Calculated properties

* cubic LaLuB₁₂ (space group Fm-3m): SCAN (remark: doubtful: it includes the strain energy of another functional's geometry) energy of mixing from LuB6 and LaB6 in the Pm-3m structure 4.765 meV/atom